First-principles data

* TaWCo6 in I4mm, #107: SevenNet-0 (machine-learned potential) heat of formation -0.1 eV atom⁻¹
* Ta3SnC4 in Pm, #6: TM (remark: doubtful: it includes the strain energy of another functional's geometry) heat of formation 0.5 eV atom⁻¹
* SnSSe in Ima2, #46: PBEsol+D3 (remark: doubtful: it relaxed to a cell whose proportions differ from the given one's by over 8%) heat of formation -0.3 eV atom⁻¹
* niobium monosulfide in P-6m2, #187: RPA@r²SCAN heat of formation -1.1 eV atom⁻¹
* Y3AgO in P4/mbm, #127: r2SCAN heat of formation -1.4 eV atom⁻¹
* ordered Mg0.5Zn0.5S0.75Se0.25 in R3m, #160: PET-MAD-S 1.6+D3(BJ) (machine-learned potential) heat of formation -1.3 eV atom⁻¹
* PdV2Se6 in C2/m, #12: rev-vdW-DF2 heat of formation -0.6 eV atom⁻¹
* Mg4La4BiP3O2 in Amm2, #38: LDA (remark: doubtful: it includes the strain energy of another functional's geometry) heat of formation -1.5 eV atom⁻¹
* RuAsTe in P2_1, #4: PBEsol heat of formation -0.4 eV atom⁻¹
* Ca2AuP in R3m: N12 heat of formation -0.7 eV atom⁻¹
* V4N in Pm-3m: r2SCAN heat of formation -0.5 eV atom⁻¹
* YV2Al4 in I4/mmm, #139: MACE-MPA-0 (machine-learned potential) heat of formation -0.4 eV atom⁻¹
* NiS2F2 in C2/m, #12: rev-vdW-DF2 heat of formation -0.9 eV atom⁻¹
* ordered AgAlS1.5Te0.5 in C2, #5: PBEsol heat of formation -0.6 eV atom⁻¹
* ordered Na2Li2Hf0.5Zr0.5O4 in P-1, #2: PBEsol heat of formation -2.4 eV atom⁻¹
* Ti4CoNi3 in P-1, #2, P-1 configuration, 38% heteroatomic pairs: PBEsol heat of formation -0.4 eV atom⁻¹
* Mg3WNi12 in P4/mmm: SevenNet-l3i5 (machine-learned potential) heat of formation -0.1 eV atom⁻¹
* HfMnGa in I4mm, #107: PBEsol heat of formation -0.2 eV atom⁻¹
* InSn2Sb3 in Cm: MACE-MPA-0 (machine-learned potential) heat of formation 0.1 eV atom⁻¹
* NiAs-type magnesium telluride: RPA@r²SCAN heat of formation -1.1 eV atom⁻¹ [measured: MgTe (phase not stated): formation enthalpy = -50 kcal/mol, or -1.08 eV/atom (298 K)]
* Pb5ZnSe5Te in P3, #143: PET-OMat-S (machine-learned potential) heat of formation -0.4 eV atom⁻¹
* PtRu2NiGe4 in Pm, #6: r²SCAN+rVV10 (remark: doubtful: it includes the strain energy of another functional's geometry) heat of formation -0.3 eV atom⁻¹
* LaScPtPdZn4 in Amm2, #38: HSE06 (remark: doubtful: it relaxed to a cell whose proportions differ from the given one's by over 8%) heat of formation -0.7 eV atom⁻¹
* TiNb3Ga4 in Pmm2: PET-OMat-S (machine-learned potential) heat of formation -0.3 eV atom⁻¹